Calculated properties

* Sn2O(C4O4)·H2O (space group C2/m): HSE06 ε_∞ 4.04, refractive index 2.01, n_max − n_min 0.318, sub-bandgap reflectance 0.113, electronic polarizability volume 20.6 Å³ per formula unit
* KAgTe (potassium silver telluride) (space group P6_3/mmc), calculated at 300 K: r2SCAN+rVV10 lattice thermal conductivity along the a axis 1.7 W/mK, κ_L,b 1.7 W/mK, lattice thermal conductivity κ_l in the c direction 0.73 W/mK